Calculated properties

At the PBEsol level, the (11-20) surface of Fe4Ni3Pt in No. 160 (3.8 Å thin film) (remark: doubtful: the cells may differ in a second way, such as a distortion that only some of them made, so their differences needn't come from the stated change) shows a magnetization M of 1.73 μB per atom.
At the PBEsol level, the (10-11) surface of CoRu4 in No. 166 (9.1 Å thin film) shows a magnetization M of 0.32 μB per atom.
According to HSE06, the (010) surface of BaCaFeN2 in No. 12 (9.9 Å thin film) (remark: not the ground state) has a magnetization M of 0.60 μB per atom.
At the HISS level, the (11-20) surface of CdCo2F6 in No. 162 (10.3 Å thin film) shows a magnetization M of 0.67 μB per atom.